Calculated properties

According to PBEsol ΔSCF on r2SCAN+rVV10 geometries, a Br atom (bonded to Hf, and to 2 Cu of the surface; one of 2 alike) of intact adsorbed HfBr4 on bare Cu(111) (coverage 1.14 per nm²) (remark: not checked against measurements) has a core-level Br 3d5/2 binding-energy shift (relative to Br bonded to Hf in gaseous HfBr4, after adding the adsorbate-free surface's work function) of -2.21 eV.
At the RPBE ΔSCF on r2SCAN+rVV10 geometries level, a Br atom (bonded to Hf, and to 3 Ru of the surface; one of 2 alike) of intact adsorbed HfBr4 on Ru(0001), with a quarter layer of O in hcp hollows (2×2) (coverage 0.99 per nm²) (remark: not checked against measurements; partly dissociated, with a bond stretched by over 18%; a bond of the surface opens) shows a core-level Br 3d5/2 binding-energy shift (relative to Br bonded to Hf in gaseous HfBr4, after adding the adsorbate-free surface's work function) of -1.64 eV.